hydroxylated anatase TiO2(001), with 4.7 terminal OH per nm², Mg atom (in C5H5Mg; bonded to 5 C, and to 3 O of the surface) of the adsorbed product of the step O-H* + MgCp2 → O-Mg(C5H5)* + CpH, coverage 0.78 per nm²
functional: r2SCAN+rVV10
remark: the real surface's full reconstruction is left out; the product may have lower forms
shortest bond length Mg-C: 2.34 Å
longest bond length Mg-C: 2.44 Å
shortest bond length Mg-O (to the surface): 1.96 Å
longest bond length Mg-O (to the surface): 2.17 Å
height above the adsorbate-free surface's top heavy atom: 0.8 Å

gallium zinc oxide (amorphous, 5 Ga per 1 Zn), O atom (neighbours Ga at 1.89 Å (which has 4 O), Ga at 1.90 Å (4 O), Ga at 2.02 Å (5 O), Ga at 2.05 Å (5 O); 3.69 Å from the defect) at an O vacancy (charge +2; the missing O was bonded to 3 Ga; nearest metals Ga at 1.8 Å, Ga at 1.9 Å, Ga at 2.6 Å, Ga at 3.2 Å and Ga at 3.3 Å)
functional: r2SCAN with a full core hole
remark: such values missed their lab check; a learned potential made the glass; includes a lasting rearrangement of the glass
shift of the onset of the O K-edge absorption (relative to the same atom without the defect): 0.66 eV
shift of the centroid of the O K-edge absorption (relative to the same atom without the defect): -0.11 eV

CH3CH2OH* dissociation to CH3CHOH* + H* on PF3/Mo(110) with 3.6 PF3 species/nm², 1.12 nm² cell
functional: harmonic transition-state theory on optB88-vdW//rev-vdW-DF2
remark: the same calculation in rev-vdW-DF2 missed its lab check on clean surfaces' barriers
log10 of the forward rate constant in s⁻¹ (200 °C): 5.1
log10 of the forward rate constant in s⁻¹ (300 °C): 6.4
log10 of the forward rate constant in s⁻¹ (400 °C): 7.4
log10 of the backward rate constant in s⁻¹ (300 °C, per site at unit coverages): 4.5

reaction Co(iPr-dad)2* → Co(iPr-dad)* + iPr-dad* on Co/Si-terminated CoSi2(110), iPr-dad: 1,4-diisopropyl-1,4-diazabutadiene
functional: r2SCAN+rVV10//rev-vdW-DF2
remark: this method puts whole depositions too far uphill
reaction energy (each species adsorbed separately): -4.28 eV

monoclinic (P21/c) Hf0.5Zr0.5O2 with Ca on 3.12% of the cation sites and W on 3.12% of the cation sites, stress-free, one quasi-random Hf15Zr15CaWO64 cell
functional: PBEsol
remark: not checked against measurements
shortest edge of the pseudocubic cell: 5.117 Å
middle edge of the pseudocubic cell: 5.196 Å
longest edge of the pseudocubic cell: 5.280 Å

amorphous Ga2O3, O atom (neighbours Ga at 1.81 Å (which has 4 O), Ga at 1.84 Å (4 O), Ga at 2.16 Å (5 O)), defect-free, quenched sample 7, 1 eV broadening, energy scale calibrated to ZnO's measured peak
functional: LAK with a full core hole on r2SCAN geometries
remark: not checked against measurements; a learned potential made the glass
peak cross-section of the O K-edge absorption (1st of 3 peaks): 1.00 Mb
peak cross-section of the O K-edge absorption (2nd of 3 peaks): 0.88 Mb
peak cross-section of the O K-edge absorption (3rd of 3 peaks): 0.44 Mb

S_O defect near the amorphous HfO2/1L MoS2 interface, 6.0 Å into the amorphous HfO2 from interface 1, at a site bonded to 3 Hf
functional: TASK
remark: one site in one model; the same calculation in HSE06 missed its lab check
effective correlation energy U (charge +1): -1.30 eV

(101)-oriented α-cristobalite SiO2 with a single-silanol surface concentration of 4.9 × 10¹⁴ cm⁻², C atom (in C6H18SbSi2Sn; bonded to 3 H and Si; one of 6 alike) of the adsorbed product of the step O-SnCl* + Sb(SiMe3)3 → O-Sn(Sb(SiMe3)2)* + SiMe3Cl (earlier: SnCl2 binds at O-H and loses Cl as HCl), coverage 0.61 per nm²
functional: HSE06 ΔSCF on r2SCAN+rVV10 geometries
remark: its lab check passed, but had no case like this; the product may have lower forms; less sure, as electrons probably drifted into a level that the hole pulls down
core-level C 1s binding energy (from the vacuum level of the adsorbate-free surface, calibrated to one measured line): 289.37 eV

3C-SiC (F-43m) with Se on 3.12% of the C sites (1.5×10²¹ cm⁻³), periodic array of neutral dopants, at the undoped r2SCAN lattice, no spin-orbit coupling
functional: LAK on r2SCAN geometries
remark: not checked against measurements
shift of the valence band edge on doping (aligned at the host's cores): -0.077 eV
spectral weight kept by the valence band edge: 99 %
share of the valence band edge on Se: 3.0 %
shift of the conduction band edge on doping (aligned at the host's cores): -0.268 eV
spectral weight kept by the conduction band edge: 98 %
share of the conduction band edge on Se: 2.8 %

the reaction Al(CH3)2Cl* → Al(CH3)2* + Cl* on Al/Ir-terminated IrAl(110) precovered with 7.8 Cl per nm², 1.02 nm² cell
functional: optB88-vdW//rev-vdW-DF2
remark: the same calculation in rev-vdW-DF2 missed its lab check on clean surfaces' barriers; the layer rearranges into a higher form than its reference, and a lower one may exist; no saddle was found on the path
energy of the proposed path's top relative to the gas-phase reactant: 2.18 eV

amorphous multicomponent oxide with In, Ga and Zn cations in a mole ratio of 2:1:3, In atom (with a share of the trapped electrons; neighbours O at 2.14, 2.16, 2.22 and 2.56 Å; nearest metal Zn at 2.81 Å; 1.44 Å from the defect) at an O vacancy (charge 0; the missing O was bonded to 1 In and 3 Zn; nearest metals In at 1.4 Å, Zn at 1.9 Å, Zn at 2.0 Å, Zn at 2.2 Å and Zn at 3.2 Å)
functional: r2SCAN
remark: a learned potential made the glass
gain of s electrons in the atom's sphere (relative to the same atom without the defect): 0.15

the second transition state in the aqueous cleavage of the Si-O bond of Si(OH)F2-OH by water (helped by H3PO4), 3 further explicit waters, etchant at 1 mol/L, associative path; at this point: H transfer
functional: B3LYP-D4/C-PCM
Si-O distance (bond to the leaving group): 1.674 Å
magnitude of the imaginary frequency: 493 cm-1

bare C54-TiSi2(001), recoil ejection of Ti from the surface, kick along the outward normal to the Ti atom, which has 2 Ti-Ti and 8 Ti-Si bonds to the surface and lies 0.07 Å below the highest atom, 1.57 nm² cell at 0 K, one trajectory after a recoil of 7.239 eV
functional: r2SCAN molecular dynamics
force pulling the Ti back (at 103.02 fs): 0.75 eV/Å
force pulling the Ti back (at 130.84 fs): 0.40 eV/Å

thermal ALD cycle Co2(CO)8 / purge / CH3CH(CH3)OH / purge for Co on Co(0001), doses: 10 Pa for 2 s then 100 Pa for 10 s, with 5 s purges
functional: a mean-field microkinetic model on r2SCAN+rVV10//rev-vdW-DF2 (worse than guessing on published processes)
remark: this model missed its lab check; the model has no sink for the precursor's carbon, so any that stays limits growth; saturation is unsure, as dense layers rebuild the surface; unlimited, CVD-like growth from an endless supply of gas, with solid C favoured
net Co growth per cycle (100 °C): 72 atoms/nm²
net Co growth per cycle (200 °C): 32000 atoms/nm²
net Co growth per cycle (300 °C): 170000 atoms/nm²
net Co growth per cycle (400 °C): 160000 atoms/nm²

2H-WS2 in P63/mmc, Mo on W's site next to interstitial H, 2H polytype, at the measured lattice, charge +1, Cs symmetry, local vibrational mode: the highest of 5
functional: r2SCAN
isotope shift of the harmonic wavenumber (D in place of the defect's H): -463.0 cm-1
harmonic H/D wavenumber ratio (D in place of the defect's H): 1.411

gaseous Fe(cod), name: (1,5-cyclooctadiene)iron
functional: B2GP-PLYP-D3(BJ)//ωB97X-D3(BJ)
remark: not checked against measurements; a ground state's spin is unsure; more diffuse functions might bind the anion more
adiabatic electron affinity: 0.06 eV
anion vertical detachment energy: 0.10 eV